{"compound": "Sb in GaN", "method": "VASP (HSE06 on PBE+U geometries)", "energy level above the valence-band maximum (VBM) [eV]": 1.189, "log₁₀ of the hole capture coefficient Cp [cm³/s]": -12.3, "DLTS peak position [K]": 727, "photoluminescence energy [eV]": 1.78}